{"formula": "zero-bias junction of FE Hf₀.₅Zr₀.₅O₂(001) (Pca2_1) with Ti-terminated TiN(111) on both sides", "case": "8 cation planes thick, ordered alloy, rock-salt TiN strained to fit the film, abrupt single-domain model, polarization counted from cubic fluorite, with Ti in place of all the outermost cations at its top interface, polarized toward the top interface", "xc": "LDA on r²SCAN+rVV10 geometries", "remark": "not checked against measurements; sensitive to spin; the film became distorted at an interface; the reference film became distorted at an interface", "Φn(top interface) − Φn(stoichiometric top interface) [eV]": 0.15}
{"formula": "OH-terminated α-quartz SiO₂(0001) with 9.7 geminal OH groups per nm²", "case": "ordered monolayer of the aminosilane C10H17NSi (O-H* + R-SiMe2(NMe2) → O-SiMe2R* + HNMe2, R = phenyl), areal density 3.25 nm⁻², 2-molecule supercell", "xc": "rev-vdW-DF2", "remark": "this kind of calculation missed its lab check; such tilts were far too large; includes a rearrangement of the surface", "tail tilt ⟨θ⟩ from the surface normal [°]": 28.5}
{"formula": "PH3 adsorbed on bare Pd(111)", "case": "coverage 0.95 per nm², intact", "xc": "vdW-DF2", "shortest bond from adsorbate P to surface Pd [angstrom]": 2.56}
{"formula": "perovskite SrTiO3 with 2 In for Ti and 1 O vacancy in 4 formula units", "case": "lowest arrangement found, stress-free, space group Cm, pseudocubic axes a ≤ b ≤ c, single domain at 0 K and fixed strain", "xc": "DFT-LDA", "remark": "the same calculation in r2SCAN+rVV10 missed its lab check; a very soft mode makes the permittivity uncertain along one axis; omits the quantum motion that keeps real SrTiO3 non-polar", "average static dielectric constant": 24.3, "εa(0)": 30.3, "static permittivity εb": 17.6, "static relative permittivity along the c axis": 25.0}
{"formula": "the aqueous conversion of [Cd(CH2N5)(H2O)5]⁺ (distorted octahedral, singlet, ligand bound by 1 ring N) to [Cd(CH2N5)(H2O)5]⁺ (octahedral, singlet, ligand bound by 1 ring N)", "case": "ligand, in any protonation state: 5-aminotetrazolate", "xc": "r²SCAN-D4/SMD//B3LYP-D4 with no outer waters", "remark": "not checked against measurements", "standard Gibbs free energy change at 25 °C [kJ/mol]": -4.0}
{"formula": "SiH(NMe2)3 adsorbed on Si(100)-(2×1), with one OH and one H on each dimer, and every OH on the same side of the row", "case": "coverage 0.85 per nm², intact", "xc": "r²SCAN+rVV10", "remark": "not checked against measurements", "ΔE_ads (negative means binding) [eV]": -0.82}
{"formula": "first transition state in the aqueous cleavage of the B-O bond of B(OH)2-OSi(OH)3 (a cluster model of borosilicate glass) by water (helped by H2SO4)", "case": "3 further explicit waters, etchant at 1 mol/L, its parts already together, associative path; at this point: B-O forms", "xc": "ωB97M-V/SMD//B3LYP-D4", "Wiberg bond index of the B–O bond to the leaving group": 0.83, "IAO partial charge of the central B [e]": 0.92, "charge of the departing O atom in the intrinsic atomic orbital basis [e]": -0.87, "Wiberg bond order of the B–O bond being formed": 0.26}
{"formula": "(MeCp)Ir(CHD)/NH₃/H₂ thermal ALD process for Ir on Ir(111)", "case": "doses: 10 Pa for 2 s then 100 Pa for 10 s then 100 Pa for 10 s, with 5 s purges, chd: 1,3-cyclohexadiene", "xc": "a mean-field microkinetic model on r²SCAN+rVV10//rev-vdW-DF2 (worse than guessing on published processes)", "remark": "this model missed its lab check; the model has no sink for the precursor's carbon, so any that stays limits growth; no growth of Ir, with solid C favoured; that may be false, as this functional puts deposition too far uphill", "net GPC (Ir, 200 °C) [atoms/nm²]": 0.00}
{"formula": "(013) twin boundary in monoclinic HfO₂", "xc": "GGA-PBEsol", "remark": "from thin grains and few k-points, so it can be tenths of an eV off; a lower structure may exist; may depend on the cell's size", "highest filled level measured from the bulk valence band maximum [eV]": 0.25, "lowest unoccupied level relative to the bulk conduction band minimum [eV]": 0.10}
{"formula": "layered hexagonal (held flat) AlN with Zn on 8.33% of the cation sites and Ti on 8.33% of the cation sites", "case": "stress-free, one quasi-random Al40Zn4Ti4N48 cell", "xc": "GGA-PBEsol", "remark": "not checked against measurements", "energy relative to the wurtzite phase [meV per formula unit]": 142.5}
{"formula": "the reaction CH3CCHC(CH2)O* → CH2CCHC(CH2)O* + H* on Mo(110)", "xc": "harmonic transition-state theory on r²SCAN+rVV10//rev-vdW-DF2", "remark": "the same calculation in rev-vdW-DF2 missed its lab check on barriers", "decadic logarithm of the forward rate coefficient in s⁻¹ at 200 °C": 8.4, "decadic logarithm of the forward rate coefficient in s⁻¹ at 300 °C": 9.2, "decadic logarithm of the forward rate coefficient in s⁻¹ at 400 °C": 9.8, "log10(k_rev/s⁻¹) at 300 °C, per site at unit coverages": 6.4}
{"formula": "non-crystalline In–Ga–Zn oxide with [In]:[Ga]:[Zn] = 1:1:4", "case": "O atom (bonded to 1 Ga and 3 Zn; 3.17 Å from the defect) at an O vacancy (charge 0; the missing O was bonded to 1 Ga and 2 Zn; nearest metals Ga at 1.5 Å, Zn at 1.7 Å, Zn at 1.7 Å, Zn at 3.4 Å and Zn at 3.4 Å)", "xc": "r²SCAN", "remark": "not checked against measurements; a learned potential made the glass; with the core hole its sign may differ", "O 1s XPS binding energy shift (initial-state approximation) referenced to the mean of all O sites in the defect-free film [eV]": -0.32, "initial-state O 1s core-level binding energy shift relative to the same atom in the defect-free structure [eV]": 0.06}